DFT results

When BaMgPF (P4/nmm) is calculated with AM05, the volume is 22 Å³/atom.
We ran DD-r2SCANH on AgCd2GaTe4 (I-42m) (+1% biaxial strain in the (001) plane, other dimensions held) and found that its calculated smallest direct gap is 1.454 eV.
We ran DFT-r2SCAN on Sc2BiS (C2/m) and found that its DOS within ~0.4 eV of EF is 0.493 states/eV per atom.
When CuSnAs (P6_3mc) is calculated with DFT-r2SCAN, the wavenumber of the lowest-lying optical phonon at the Brillouin zone centre (negative if imaginary) is 18.46 1/cm.
We ran DFT (LDA) on ZrTi2Pt3Si3 (P3m1) (-2% biaxial strain in the (0001) plane) and found that its calculated E_gap is 0.9 eV.
We ran DFT-PBEsol on LaCu2Al3 (P6/mmm) and found that its DOS within ~0.2 eV of EF is 0.310 states/eV per atom, its VRH shear modulus G is 63.04 GPa, its polycrystalline Young's modulus (Hill) is 156.1 GPa, its elastic modulus C11 is 166.7 GPa, its elastic modulus C12 is 56.89 GPa and its elastic modulus C13 is 65.57 GPa.
When Sr2MnSnO6 (I4/m) is calculated with SOGGA, the volume is 12 Å³/atom.
We ran DFT (LDA) on Fe2CoPb (F-43m) and found that its DOS within ~0.2 eV of EF is 0.905 states/eV per atom, its mean Fermi speed is 2.961 10⁵ m/s, its degree of spin polarisation around EF is -51.27 % and its largest on-site spin moment is 2.871 Bohr magnetons.
We ran PET-MAD-S 1.6+D3(BJ) (machine-learned potential) on SrBiF5 (C2/c) and found that its enthalpy of formation is -3.4 eV atom⁻¹.
We ran r2SCAN+SOC on Nb7Au (P4/mmm) (at a pressure of 4 GPa) and found that its DOS within ~0.2 eV of EF is 0.834 states/eV per atom.
When Ag2CdSiS3Se (Cm) is calculated with DFT-PBEsol, the enthalpy of formation is -0.4 eV atom⁻¹.
When NaLiTa2S4 (P-3m1) is calculated with PET-OMAD-S (machine-learned potential), the enthalpy of formation is -1.3 eV atom⁻¹.